First-principles data

C14H15FO3S (space group P-1, no. 2) was studied in r²SCAN+rVV10, where its nearest neighbours (H–O) equals 1.02 Å, its nearest neighbours (C–H) equals 1.08 Å, its nearest neighbours (C–O) equals 1.23 Å, its nearest neighbours (C–C) equals 1.36 Å, its nearest neighbours (C–F) equals 1.36 Å and its nearest neighbours (C–S) equals 1.75 Å. BiTeCl (space group P3m1) was studied in r²SCAN+rVV10, where its nearest neighbours (Bi–Cl) equals 2.97 Å and its nearest neighbours (Bi–Te) equals 3.01 Å. ScNaPo2 (space group R-3m, no. 166) was studied in r²SCAN+rVV10, where its nearest neighbours (Sc–Po) equals 3.02 Å and its nearest neighbours (Na–Po) equals 3.25 Å. Within r²SCAN+rVV10, NbHfS4 (space group P2/m, no. 10) is found to have a nearest neighbours (Nb–S) of 2.48 Å and a nearest neighbours (Hf–S) of 2.53 Å. Ga3Au2La2 (space group C2/m, no. 12) was studied in DFT-r2SCAN, where its nearest neighbours (Ga–Ga) equals 2.58 Å, its nearest neighbours (Au–Ga) equals 2.69 Å and its nearest neighbours (La–Au) equals 3.17 Å. Within DFT-r2SCAN, MgAg2Au (space group I-4m2) is found to have a nearest neighbours (Ag–Ag) of 2.89 Å, a nearest neighbours (Mg–Ag) of 2.89 Å and a nearest neighbours (Mg–Au) of 2.89 Å. PaOCl2 (space group Pbam, no. 55) was studied in DFT-r2SCAN, where its nearest neighbours (Pa–O) equals 2.19 Å, its nearest neighbours (Pa–Cl) equals 2.76 Å and its nearest neighbours (O–Cl) equals 2.87 Å. Within DFT-r2SCAN, PtNdGe2 (space group Immm, no. 71) is found to have a nearest neighbours (Ge–Ge) of 2.44 Å, a nearest neighbours (Pt–Ge) of 2.50 Å and a nearest neighbours (Nd–Ge) of 3.06 Å.